First-principles data

Task: estimate the r2SCAN meta-GGA result for TlCr(SO4)2 (space group P-3m1).
Answer: calculated direct band gap 2.66 eV

Q: What does HSE06 hybrid DFT give for copper niobium palladium sulfide (Cu3NbPdS4) (space group I222, #23)?
A: The calculated direct band gap is 1.82 eV.